First-principles data

crystal & symmetry & system & method & remark & dipolar ⁶³Cu hyperfine coupling A_dip (A∥ = A_iso + 2A_dip) [MHz] \\
\hline
quartz (silica) & P3₂21, No. 154 & C–Cu complex (C_Si–Cuᵢ), charge 0, spin 1/2, about C2 symmetry, nucleus: Cu with 2 O at 1.78 Å and 1 C at 1.91 Å, part of the defect and with the most spin & r²SCAN on HSE06 geometries & transition-metal guests' couplings missed their lab check; the orbital term is left out, and may be large & -212 \\